Crystal  Space group  Theory  Result
rocksalt calcium monoselenide  -  PBEsol  Voigt–Reuss–Hill shear modulus 34.85 GPa; aggregate Young's modulus Y (VRH) 85.54 GPa; C11 118.8 GPa; C12 18.96 GPa; C44 27.31 GPa; largest normal-mode wavenumber at the simulation cell's Brillouin-zone center 198.5 1/cm
HfRuCu4  F-43m  PET-OMat-S (machine-learned potential)  Voigt–Reuss–Hill shear modulus 64.46 GPa; aggregate Young's modulus Y (VRH) 171.9 GPa; C11 273.7 GPa; C12 120.8 GPa; C44 57.52 GPa; Poisson's ratio (Voigt–Reuss–Hill average) 0.333
ZrV2B6  P6/mmm  PET-OMAD-S (machine-learned potential)  Voigt–Reuss–Hill shear modulus 217.1 GPa; aggregate Young's modulus Y (VRH) 500.2 GPa; C11 578.7 GPa; C12 79.01 GPa; C13 115.7 GPa; C33 398.2 GPa
LaSc5Al4  No. 123  PET-OMat-S (machine-learned potential)  Voigt–Reuss–Hill shear modulus 31.41 GPa; aggregate Young's modulus Y (VRH) 79.67 GPa; C11 77.14 GPa; C12 50.10 GPa; C13 51.02 GPa; C33 61.75 GPa